Computed values

## SnVTi$_{2}$, thin (110)-oriented layer, thickness ≈ 12 Å, indices referred to the ordered cell
GGA-PBEsol results
DOS within ~0.2 eV of E$_{F}$: 1.152 states/eV per atom

## IrMo, thin (110)-oriented layer, around 10 Å thick, {100} surface in the parent cubic setting
HSE results
DOS within ~0.2 eV of E$_{F}$: 0.653 states/eV per atom